According to hybrid DFT (HSE06), an arsenic-for-zinc substitution (AsZn) (site 2 of 2) in 4H-zinc(II) sulfide (sublattice concentration 1/16) has a substitution energy E_sub of 4.49 eV.
According to hybrid DFT (HSE06), a tin-for-silicon substitution (SnSi) in monoclinic Cu2SiS3 (sublattice concentration 1/6) (remark: doubtful: it includes the strain energy of another functional's geometry) has a substitution energy E_sub of 1.00 eV.
According to DFT (PBEsol), a hafnium-for-scandium substitution (HfSc) in rhombohedral Lu2ScAlO6 (space group R3) (sublattice concentration 1/4) has a substitution energy E_sub of 1.74 eV.
At the DFT (r2SCAN) level, a vanadium-for-molybdenum substitution in orthorhombic MoPt2Si3 (space group Pmc21) (sublattice concentration 1/4) shows a substitution energy E_sub of 0.01 eV.
At the PBEsol+D3(BJ) level, an arsenic-for-copper substitution (AsCu) in stannite-type CZTSe (sublattice concentration 1/10) (remark: doubtful: it includes the strain energy of another functional's geometry) shows a substitution energy E_sub of 2.39 eV.
At the MACE-MPA-0+D3(BJ) (machine-learned potential) level, Si substituting for As in As2Te3 (space group P-1) (1 in 14) (remark: doubtful) shows a substitution energy E_sub of 0.17 eV.
At the r2SCAN+SOC level, Zn substituting for In in Pt4In (space group C2/c) (1 in 6) (remark: doubtful: it includes the strain energy of another functional's geometry) shows a substitution energy E_sub of 0.35 eV.
At the DFT (r2SCAN) level, La substituting for Sr (16-fold site) in Sr3Ag11 (space group C2/m) (1 in 6) (remark: doubtful: it includes the strain energy of another functional's geometry) shows a substitution energy E_sub of -0.18 eV.
According to DFT (PBEsol), a tellurium-for-antimony substitution (TeSb) (next to 1 In and 5 Sn) in tetragonal InSn2Sb3 (space group I4/mmm) (sublattice concentration 1/15) has a substitution energy E_sub of -0.49 eV.
According to BEEF-vdW, an iron-for-cobalt substitution (FeCo) in tetragonal TaNbRu5Co (space group P4/mmm) (sublattice concentration 1/4) (remark: doubtful: it includes the strain energy of another functional's geometry) has a substitution energy E_sub of 0.15 eV.
According to hybrid DFT (HSE06), a gallium-for-lead substitution (GaPb) (next to 3 S and 3 Se) in rhombohedral ordered PbS0.5Se0.25Te0.25 (space group R-3m) (sublattice concentration 1/16) (remark: doubtful: it includes the strain energy of another functional's geometry) has a substitution energy E_sub of 1.18 eV.
According to SevenNet-0+D3(BJ) (machine-learned potential), a ruthenium-for-germanium substitution (RuGe) in tetragonal germanium(IV) sulfide (space group P42/nmc) (sublattice concentration 1/8) has a substitution energy E_sub of 0.93 eV.
According to DFT (PBEsol), an yttrium-for-palladium substitution (YPd) in L12 FePd3 (sublattice concentration 1/24) has a substitution energy E_sub of -1.00 eV.
According to rMS-RPBEl, Sn substituting for In (site 1 of 4) in In4Al3PAs6 (space group R3m) (1 in 12) (remark: doubtful: it includes the strain energy of another functional's geometry) has a substitution energy E_sub of 0.98 eV.
According to DFT (r2SCAN), a silver-for-indium substitution (AgIn) in tetragonal InSn3 (space group I4/mmm) (sublattice concentration 1/9) has a substitution energy E_sub of 0.24 eV.
According to PET-OMat-S (machine-learned potential), a gallium-for-tin substitution (GaSn) (site 2 of 2) in tetragonal ordered Sn0.25Si0.75 (space group P-4m2) (sublattice concentration 1/6) has a substitution energy E_sub of -0.16 eV.
At the PET-MAD-S 1.6 (machine-learned potential) level, a vanadium-for-molybdenum substitution in tetragonal ordered W0.8Mo0.2 (space group I4/m) (sublattice concentration 1/5) shows a substitution energy E_sub of -0.43 eV.
At the PET-MAD-S 1.6 (machine-learned potential) level, Te substituting for P (9-fold site) in MgCo6P4 (space group P-6m2) (1 in 12) shows a substitution energy E_sub of 3.32 eV.
According to DFT (r2SCAN), Na substituting for Li in Rb2LiCdF6 (space group Fm-3m) (1 in 4) has a substitution energy E_sub of 0.41 eV.
According to r2SCAN+rVV10+SOC, Sc substituting for Ta in Ta3W2Mo3 (space group R-3m) (1 in 12) has a substitution energy E_sub of 1.46 eV.
According to DFT (PBEsol), a tin-for-gallium substitution (SnGa) (site 2 of 2) in TiAl3-type HfGa3 (sublattice concentration 1/27) has a substitution energy E_sub of 0.25 eV.
At the SevenNet-0 (machine-learned potential) level, O substituting for S in chalcopyrite CuAlS2 (space group I-42d) (1 in 16) shows a substitution energy E_sub of -1.64 eV.
According to DFT (PBEsol), P substituting for Se (3-fold site) in RbTlCdSe2 (space group C2/m) (1 in 12) has a substitution energy E_sub of 2.11 eV.
According to BLYP, a tantalum-for-niobium substitution (TaNb) in tetragonal Hf2NbSb (space group P4/mmm) (sublattice concentration 1/8) (remark: doubtful: it includes the strain energy of another functional's geometry) has a substitution energy E_sub of 0.22 eV.